TiAl3 (I4/mmm), S bound to the Al vacancy, most favorable of the nonequivalent Al sites, S surrounded by 4 Ti and 8 Al, counting the cost of creating the vacancy, chemical potentials of S from gaseous S2 and of Al from its elemental phase | RPBE on rescaled r2SCAN geometries (remark: not checked against measurements) | solution energy (without zero-point energy): -0.35 eV | solution energy (with zero-point energy from r2SCAN): -0.33 eV
non-crystalline Y2Si2O7, one Kr atom, deepest energy well in a single cell, centered 2.43 Å from the closest atom of the undisturbed matrix, with a closest contact of 2.86 Å between Kr and O | PBE0-D3(BJ) on r2SCAN+rVV10 geometries (remark: not checked against measurements; a learned potential made the glass; bonds of the glass change) | solution energy (from the free gas, negative if bound): 0.85 eV
Ge interstitial in a-Zr2Al2O7, q = +4, midgap Fermi level, mean over the most stable site in each supercell | DD-PBE0 on r2SCAN geometries (remark: not checked against measurements; a learned potential made the glass) | solution energy (against a free Ge atom): -3.44 eV
Sb interstitial in a-Al2O3, q = +1, midgap Fermi level, mean over the most stable site in each supercell | PBEsol on r2SCAN geometries (remark: not checked against measurements; a learned potential made the glass) | solution energy (against a free Sb atom): -0.71 eV
MoSi2 (I4/mmm), Hf on Mo's site | optB86b-vdW on r2SCAN geometries (remark: not checked against measurements; may not be converged with the cell's size) | solution energy (against bulk Hf and bulk Mo): 0.99 eV
TiSi (Pnma), Ga on Ti's site, rich limits set by the pure elements or spontaneous vacancies, ignoring other compounds | RPBE on r2SCAN geometries (remark: not checked against measurements) | solution energy (Ti-rich, Ga from bulk Ga): 3.50 eV | solution energy (Si-rich, Ga from bulk Ga): 2.02 eV
Ti5Si3 (P63/mcm), interstitial Nb | RPBE on r2SCAN geometries (remark: not checked against measurements; it pushes an atom of Ti off its site) | solution energy (against bulk Nb): 2.79 eV
Re interstitial in a-Ti35Al15N50, largest-void insertion with ionic relaxation, mean of the per-site values | RPBE on r2SCAN geometries (remark: not checked against measurements; a learned potential made the glass) | solution energy (against bulk Re): 2.22 eV
TiN (Fm-3m), Sn_{N} defect, Δμ_i ≤ 0 and vacancy E_f ≥ 0 as the only bounds on the rich limits, no limits from other compounds | r2SCAN meta-GGA (remark: not checked against measurements) | solution energy (Ti-rich, Sn from bulk Sn): 8.83 eV | solution energy (N-rich, Sn from bulk Sn): 11.04 eV
IrO2 (P42/mnm), interstitial B, most stable site, B next to 4 O, B taken from B2H6 with release of H2 | RPBE on rescaled r2SCAN geometries (remark: not checked against measurements) | solution energy (without zero-point energy): 0.00 eV | solution energy (with zero-point energy from r2SCAN): -0.29 eV
MoP (P-6m2), O bound to the P vacancy, O coordinated by 3 Mo, vacancy formation energy included, O from H2O releasing H2, removed P referenced to elemental P | PBEsol on rescaled r2SCAN geometries (remark: not checked against measurements) | solution energy (without zero-point energy): 3.44 eV | solution energy (with zero-point energy from r2SCAN): 3.22 eV
TiSi2 (Cmcm), C_{i} defect, energetically most favorable site, C supplied by CH4 precursor, H2 given off | RPBE on rescaled r2SCAN geometries (remark: not checked against measurements) | solution energy (without zero-point energy): 3.74 eV | solution energy (with zero-point energy from r2SCAN): 3.21 eV
MoC (P-6m2), Mg_{i} defect | PBEsol on r2SCAN geometries (remark: not checked against measurements) | solution energy (against bulk Mg): 8.14 eV
Ti2AlC (P6_3/mmc), In_{Al} defect | r2SCAN meta-GGA (remark: not checked against measurements) | solution energy (against bulk In and bulk Al): 0.07 eV
La interstitial in a-Ir45Ta55, largest-void insertion with ionic relaxation, mean of the per-site values | r2SCAN meta-GGA (remark: not checked against measurements; a learned potential made the glass) | solution energy (against bulk La): 2.04 eV
RuSi (Pm-3m), Sn_{Ru} defect | r2SCAN meta-GGA (remark: not checked against measurements; may not be converged with the cell's size) | solution energy (against bulk Sn and bulk Ru): 6.35 eV